Simulation summary

r2SCAN meta-GGA predicts that Gd3Ni7B2 (space group P63/mmc, #194) has an energy of formation of -0.44 eV/atom. r2SCAN meta-GGA gives Y2Au3Ga (space group Pmm2, #25) an energy of formation of -0.88 eV/atom. r2SCAN meta-GGA predicts that Ca3AlN3 (space group P63/m, #176) has an energy of formation of -1.14 eV/atom. r²SCAN+U gives Ba5Co5O13F (space group Cc) an energy of formation of -2.10 eV/atom. r2SCAN meta-GGA gives SrPdGe2 (space group Cmcm, #63) an energy of formation of -0.67 eV/atom. r2SCAN meta-GGA gives Y2Cu4Ga3Al (space group P-4m2, #115) an energy of formation of -0.49 eV/atom. r²SCAN+rVV10 predicts that Cs3CuTeS9 (space group Cmce, #64) has an energy of formation of -0.64 eV/atom. r2SCAN meta-GGA predicts that Pt8InAl2 (space group C2/m, #12) has an energy of formation of -0.60 eV/atom. r2SCAN meta-GGA predicts that BaSr3Bi4O12 (space group P1) has an energy of formation of -1.99 eV/atom. r2SCAN meta-GGA gives Rb2XeF8 (space group Imm2) an energy of formation of -1.62 eV/atom. r2SCAN meta-GGA gives V2Ga (space group Pnma, #62) an energy of formation of -0.26 eV/atom. r2SCAN meta-GGA gives Rh2AuSi (space group P4/mmm, #123) an energy of formation of -0.51 eV/atom.